Calculations on a neutral vacancy on the N sublattice (VN) (next to 1 Al and 5 Ta) in AlMoTa2N2 (#129) (supercell size: 48 atoms, reference: pure elements) with r2SCAN+D3(BJ) (remark: doubtful) yield a defect formation energy of 2.25 eV.

Calculations on the Ag2Y3Si4 (0 1 0) surface (#12) (film 6.3 angstroms in thickness) with r2SCAN yield a work function φ of 3.86 eV.

With PBEsol, we obtain for a neutral vacancy on the Pt sublattice (VPt) (site 1 of 3) in Pt3Sr (#166) (36-atom simulation cell, Sr-rich chemical potentials) a defect formation energy of 1.37 eV.

With vdW-DF2, we obtain for the (010) surface of NiCu2Sn4 (C2/m) (8.2 Å film) (remark: doubtful) a density of electronic states g(E) within roughly 0.2 eV on either side of the Fermi level of 0.499 states/eV per atom.

With r2SCAN, we obtain for the InAgLa4 (1 1 0) surface (#123) (film 11.1 angstroms in thickness) a work function φ of 3.06 eV.

Calculations on a Mn dopant on a Fe site (MnFe) in Fe2HfSr3O9 (#164) (substituted fraction x = 1/6) with PBEsol (remark: doubtful: the cells may differ in a second way, such as a distortion that only some of them made, so their differences needn't come from the stated change) yield a largest local spin magnetic moment μ_spin of 2.956 μ_B.

With r2SCAN, we obtain for MgLa2Co2 (C2/m) a density of electronic states g(E) within roughly 0.2 eV on either side of the Fermi level of 0.633 states/eV per atom.

Calculations on Co3Cu2Al2 (R3m) with r2SCAN yield a density of electronic states g(E) within roughly 0.2 eV on either side of the Fermi level of 0.533 states/eV per atom, a spin polarisation of the electronic states near the Fermi level of -41.35 % and a largest local spin magnetic moment μ_spin of 1.962 μ_B.

With r2SCAN, we obtain for a neutral native Pt interstitial (Pt(i)) in Sn3Pt2RhLa3 (#157) (calculated in a cell of 27 atoms) a largest displacement magnitude among host-lattice atoms of 0.591 Å.

With vdW-DF-C09, we obtain for a neutral vacancy on the Zr sublattice (VZr) in Zr2BiNaO6 (#12) (supercell size: 30 atoms, reference: pure elements) (remark: doubtful: it includes the strain energy of another functional's geometry) a defect formation energy of 12.36 eV.

With HSE06+D3(BJ), we obtain for an O dopant on a Se site (OSe) (site 5 of 5) in ordered HfS0.5Se1.25Te0.25 (#6) (substituted fraction x = 1/10) a computed maximum bandgap in the neighbourhood of the Fermi energy of 0.495 eV and a computed electronic gap between occupied and empty levels of 0.495 eV.

With r2SCAN, we obtain for Au3Cu4CoRu (#44) (remark: doubtful: the cell and its end members may not have kept one structure) a ΔE_mix vs. I4/mmm RuCu4Au4 and I4/mmm RuCo4Cu4 of 10.32 meV/atom.

With r2SCAN, we obtain for a La dopant on a Sr site (LaSr) in Pt2SrSi (#153) (substituted fraction x = 1/9) a length of lattice vector a of 6.167 Å, a length of lattice vector c of 7.373 Å, an average bond length at the dopant site (20 nearest neighbors) of 3.519 Å and a relative change in volume per atom of -0.053 %.

Calculations on GaAuTe2 (#122) with WC (remark: doubtful: it includes the strain energy of another functional's geometry) yield a formation energy per atom of -0.16 eV atom⁻¹.

With PBEsol, we obtain for Co substituting for Fe in FeRh4 (I4/mmm) (1 in 5) (remark: not the ground state) a substitutional energy of 0.08 eV.

Calculations on the Ag2V3 (1 1 0) surface (#139) (film 8.5 angstroms in thickness) with r2SCAN yield a γ_surf of 1.81 J m⁻².

Calculations on ZnBeGe2N4 (#40) with vdW-DF2 yield a computed electronic band gap of 1.73 eV.

Calculations on a neutral vacancy on the In sublattice (VIn) in a sheet of InSiS3 (calculated in a cell of 30 atoms) with r2SCAN yield an out-of-plane distance between the outermost atoms of 8.374 Å, an average outward movement of the atoms coordinating the defect site of -0.138 Å and a largest displacement magnitude among host-lattice atoms of 0.540 Å.

With LDA, we obtain for the B4PAs2Sb (11-20) surface (#160) (film 5.1 angstroms in thickness) (remark: doubtful: it includes the strain energy of another functional's geometry) a γ_surf of 1.66 J m⁻².

With TM, we obtain for a neutral vacancy on the O sublattice (VO) (site 2 of 2) in HfPbSc2O6 (#146) (supercell size: 40 atoms, reference: pure elements) (remark: doubtful: it includes the strain energy of another functional's geometry) a defect formation energy of 6.21 eV.

Calculations on a P dopant on a S site (PS) (next to 4 Zn) in Zn2MgS3 (#157) (substituted fraction x = 1/18) with PBEsol yield a substitutional energy of 2.50 eV.

Calculations on the PtCaAs (11-20) surface (#187) (film 10.5 angstroms in thickness) with r2SCAN yield an avg. NN distance rNN of 2.612 Å, a slab thickness between the outermost nuclei of 8.955 Å and a minimum distance between any two atoms of 2.395 Å.

With GLLB-SC, we obtain for ordered CdSiSb0.5P0.5As (#5) an effective mass of electrons of 0.11 mₑ.

Calculations on a (001)-cut slab of ordered Cd0.5Hg0.5Te (approximately 12 Å thick, indexed in the ordered unit cell, with S on the outermost Te sites) with HSE12s yield a computed minimum direct band gap of 1.215 eV.